melt-quenched amorphous InGaZnO4 (quench rate 3 K/ps), O atom (bonded to 2 In, 1 Ga and 1 Zn at 1.86 to 2.27 Å), melt-quench model no. 4, without defects by r2SCAN with semicore states (remark: such values missed their lab check; a learned potential made the glass) -> electric quadrupole coupling constant C_Q of the O-17 nucleus -2.54 MHz